r2SCAN+rVV10 gives the Ta3Al(1 1 1) surface (Pm-3n) an E_vac − EF of 4.04 eV.
r2SCAN gives the NiAs-type IrSn(21-30) surface an E_vac − EF of 4.63 eV.
r2SCAN+rVV10 predicts that the (11-1) surface of Hf8ON2 (C2/m) has an E_vac − EF of 3.54 eV.
r2SCAN predicts that the Mn4N3(1 1 0) surface (P4/mmm) has an E_vac − EF of 3.50 eV.
r2SCAN+rVV10 predicts that the YAg2(1 1 0) surface (I4/mmm) has an E_vac − EF of 3.74 eV.
r2SCAN gives the NiAs-type nickel bismuthide(21-30) surface (non-spin-polarized) an E_vac − EF of 4.17 eV.
r2SCAN predicts that the Ti4MoCo(1 0 0) surface (Cmmm) has an E_vac − EF of 4.32 eV.
r2SCAN gives the ZrNi2B2(1 1 4) surface (I4/mmm) (non-spin-polarized) an E_vac − EF of 4.01 eV.
r2SCAN+rVV10 gives the fcc aluminum(3 1 1) surface an E_vac − EF of 4.30 eV. In the lab, Al (Fm-3m) shows a work function of 4.41 eV.
r2SCAN predicts that the (111) surface of A15 Nb3Os (Pm-3n) has an E_vac − EF of 3.72 eV.
r2SCAN gives the Mg2Co5B4(1 3 0) surface (Fmmm) an E_vac − EF of 3.96 eV.
r2SCAN gives the (111) surface of Co3B (Pnma) an E_vac − EF of 4.53 eV.
r2SCAN gives the LaPd3O4(1 1 1) surface (Pm-3n) an E_vac − EF of 3.74 eV.
r2SCAN+rVV10 predicts that a (1 1 0)-oriented surface of Ca2Sb2O7 (calcium pyroantimonate) (Fd-3m) has an E_vac − EF of 5.63 eV.
r2SCAN predicts that the NbMo(1 1 1) surface (Fd-3m) has an E_vac − EF of 3.60 eV.
r2SCAN gives the NbCo2B4(0 1 5) surface (Immm) (non-spin-polarized) an E_vac − EF of 4.68 eV.
r2SCAN predicts that the (102) surface of MgAu2In2 (Pmmn) has an E_vac − EF of 4.05 eV.
r2SCAN gives the (211) surface of FeB-type MnB (Pnma) an E_vac − EF of 4.54 eV.
r2SCAN gives the Mn2Pd7Sn3(1 0 0) surface (I4/mmm) an E_vac − EF of 4.57 eV.
r2SCAN gives the (110) surface of SrCu9Si4 (I4/mcm) an E_vac − EF of 3.28 eV.
r2SCAN predicts that the RbAg3Sb2(1 0 0) surface (C2/m) has an E_vac − EF of 3.65 eV.
r2SCAN gives the Sc5Sn(0 0 1) surface (Cmcm) an E_vac − EF of 3.69 eV.
r2SCAN gives the NiIr8(4 1 1) surface (I4/mmm) (non-spin-polarized) an E_vac − EF of 5.38 eV.
r2SCAN gives the ScCoAl(0 1 1) surface (Cmcm) an E_vac − EF of 3.35 eV.
r2SCAN predicts that the CaHfIr2(1 1 0) surface (Fm-3m) has an E_vac − EF of 3.58 eV.
r2SCAN predicts that the RuIr3O8(2 1 1) surface (Immm) has an E_vac − EF of 5.32 eV.
r2SCAN+rVV10 gives the BiCo2O6(0001) surface (P-31m) an E_vac − EF of 5.04 eV.
r2SCAN predicts that the (112) surface of Ag2Zn2Al (C2/c) has an E_vac − EF of 4.26 eV.
r2SCAN gives the Fe5Zn3(2 2 1) surface (Cmmm) an E_vac − EF of 4.75 eV.
r2SCAN predicts that the (110) surface of LaPtAl3 (I4mm) has an E_vac − EF of 3.80 eV.
r2SCAN gives the (113) surface of ScIrIn5 (P4/mmm) an E_vac − EF of 3.92 eV.
rev-vdW-DF2 gives the rhombohedral antimony(0001) surface an E_vac − EF of 4.43 eV. In experiments on Sb (R-3m), the work function is 4.5 eV.